At the PBEsol level, BaPt2Al2 in I4/mmm (remark: without LO-TO splitting) shows a top zone-centre optical mode of 297 cm-1.

According to rVV10, Mg$_{2}$MnCl$_{6}$ in C2/m (remark: without LO-TO splitting) has a top zone-centre optical mode of 326 cm-1.

At the PBEsol level, SrTaIr$_{2}$Al in I$\bar{4}$m2 (remark: without LO-TO splitting) shows a top zone-centre optical mode of 311 cm-1.

At the SevenNet-0 (machine-learned potential) level, Ca$_{2}$Pd$_{6}$As$_{3}$ in P$\bar{6}$2m (remark: without LO-TO splitting) shows a top zone-centre optical mode of 217 cm-1.

According to MEAM (force field), Ag3Cu7 in P4mm (remark: without LO-TO splitting) has a top zone-centre optical mode of 226 cm-1.

At the SevenNet-l3i5 (machine-learned potential) level, Co$_{2}$ZnSi in P4/mmm (remark: without LO-TO splitting) shows a top zone-centre optical mode of 381 cm-1.

According to PBEsol, Zn$_{4}$Al$_{3}$ in P6$_{3}$/m (remark: without LO-TO splitting) has a top zone-centre optical mode of 296 cm-1.

At the PBEsol level, Sr4Mg3Ag in P4/mmm (remark: without LO-TO splitting) shows a top zone-centre optical mode of 174 cm-1.

According to PBEsol, YFeF$_{6}$ in C2/m (remark: without LO-TO splitting) has a top zone-centre optical mode of 552 cm-1.

At the PBEsol level, ZrTiSn in P$\bar{6}$2m (remark: without LO-TO splitting) shows a top zone-centre optical mode of 281 cm-1.

According to PBEsol, Ba$_{2}$Ir$_{2}$BGe$_{2}$ in C2/m (remark: without LO-TO splitting) has a top zone-centre optical mode of 868 cm-1.

At the EAM (force field) level, Cu$_{3}$Al$_{4}$ in R3m (remark: without LO-TO splitting) shows a top zone-centre optical mode of 322 cm-1.